Computed values

formula & symmetry & system & theory & remark & result \\
\hline
TaWSe$_4$ (tantalum tungsten selenide) & P-3m1 & (0001) plane strained biaxially by +1% & r2SCAN+rVV10 & - & density of states within about 0.4 eV of the Fermi level 0.341 states/eV per atom \\
Nb5MoN6 & P-6m2 & - & DFT (PBEsol) & - & density of states within about 0.4 eV of the Fermi level 0.196 states/eV per atom \\
Ti$_5$Mo$_2$C$_3$N$_4$ & Cm & (001) plane strained biaxially by -1.5% & DFT (PBEsol) & - & density of states within about 0.4 eV of the Fermi level 0.394 states/eV per atom; energy relative to the unstrained cell 8.037 meV/atom; mean in-plane stress, positive in tension -9.030 GPa \\
Cu$_{15}$Al$_4$ intermetallic & P4/mmm & - & r2SCAN meta-GGA & - & density of states within about 0.4 eV of the Fermi level 0.299 states/eV per atom \\
GeSi$_5$C$_5$Sn & Pm & +2% (001) biaxial strain, out-of-plane dimension fixed & DFT (PBEsol) & - & density of states within about 0.4 eV of the Fermi level 0.107 states/eV per atom; energy relative to the unstrained cell 11.41 meV/atom; mean in-plane stress, positive in tension 7.169 GPa \\
HfTi$_5$N$_6$ (hafnium titanium nitride) & C2/m & [100] axis strained by +1.6%, remaining dimensions unchanged & DFT (PBEsol) & - & density of states within about 0.4 eV of the Fermi level 0.405 states/eV per atom; energy relative to the unstrained cell 3.860 meV/atom; uniaxial stress, positive in tension 8.216 GPa \\
Ag$_5$Pb$_2$O$_6$ (silver lead oxide) & P-31m & shear strain of +2.25% between the [0001] and [11-20] directions & DFT (PBE) & - & density of states within about 0.4 eV of the Fermi level 0.103 states/eV per atom \\
Ti$_6$CN$_5$ & C2/m & (100) plane strained biaxially by +1% & r2SCAN meta-GGA & - & density of states within about 0.4 eV of the Fermi level 0.356 states/eV per atom; energy relative to the unstrained cell 3.364 meV/atom; mean in-plane stress, positive in tension 5.811 GPa \\
TiMoAl$_2$ intermetallic & Amm2 & - & SCAN & - & density of states within about 0.4 eV of the Fermi level 0.653 states/eV per atom \\
CoNi$_3$Si$_2$ (cobalt nickel silicide) & Pmc2$_1$ & shear strain of +4.5% between the [100] and [010] directions & DFT (PBEsol) & - & density of states within about 0.4 eV of the Fermi level 0.530 states/eV per atom; energy relative to the unstrained cell 6.089 meV/atom; shear stress 4.042 GPa \\
Co$_3$NiSi$_8$ (cobalt nickel silicide) & C2/m & (100) plane strained biaxially by +3% & r2SCAN meta-GGA & - & density of states within about 0.4 eV of the Fermi level 0.268 states/eV per atom; energy relative to the unstrained cell 26.44 meV/atom; mean in-plane stress, positive in tension 10.72 GPa \\
Hf$_3$ScTi$_4$Si$_8$ (hafnium scandium titanium silicide) & Pm & (001) plane strained biaxially by +1.6% & r2SCAN meta-GGA & - & density of states within about 0.4 eV of the Fermi level 0.382 states/eV per atom \\
orthorhombic ReMo$_3$S$_8$ & Pmm2 & uniaxially strained by +3% along [100], zero transverse strain & optB88-vdW & doubtful & density of states within about 0.4 eV of the Fermi level 0.273 states/eV per atom \\
TiVSi$_4$ (titanium vanadium silicide) & P2/c & uniaxially strained by -1% along [100] & DFT-LDA & - & density of states within about 0.4 eV of the Fermi level 0.370 states/eV per atom; energy relative to the unstrained cell 1.067 meV/atom; uniaxial stress, positive in tension -2.567 GPa \\
NbSiC$_2$ & Pm & - & DFT-LDA & - & density of states within about 0.4 eV of the Fermi level 0.325 states/eV per atom \\
Pt$_4$Ni$_4$GeSi$_7$ & Pm & - & r2SCAN meta-GGA & - & density of states within about 0.4 eV of the Fermi level 0.304 states/eV per atom \\
WTaS$_2$Te$_2$ & Pm & - & PBE+D3(BJ) & - & density of states within about 0.4 eV of the Fermi level 0.391 states/eV per atom \\
CGeSi$_{10}$ & Cm & - & r2SCAN meta-GGA & - & density of states within about 0.4 eV of the Fermi level 0.056 states/eV per atom \\
Ni$_3$GeSi$_2$ & Pmm2 & +2% (001) biaxial strain, out-of-plane dimension fixed & DFT (PBE) & - & density of states within about 0.4 eV of the Fermi level 0.318 states/eV per atom; energy relative to the unstrained cell 9.809 meV/atom; mean in-plane stress, positive in tension 6.132 GPa \\
HfGe$_3$O$_8$ & I4/mmm & lattice parameters set to HfZr$_3$O$_8$ values & r2SCAN meta-GGA & doubtful & density of states within about 0.4 eV of the Fermi level 0.058 states/eV per atom \\
IrCu$_4$Al$_7$ intermetallic & Pmmm & - & DFT (PBE) & - & density of states within about 0.4 eV of the Fermi level 0.325 states/eV per atom \\
HfTi$_2$VO$_8$ (hafnium titanium vanadium oxide) & P-4m2 & - & DFT (PBEsol) & - & density of states within about 0.4 eV of the Fermi level 0.255 states/eV per atom; spin polarisation near the Fermi level 79.45 %; largest spin moment on one atom 0.862 μB \\
CoNb$_3$S$_6$ (cobalt niobium sulfide) & P6$_3$22 & (0001) plane strained biaxially by +3% & TPSS & - & density of states within about 0.4 eV of the Fermi level 0.494 states/eV per atom \\
Ta$_5$TiC$_6$ (tantalum titanium carbide) & Cmmm & - & DFT (PBE) & doubtful & density of states within about 0.4 eV of the Fermi level 0.311 states/eV per atom \\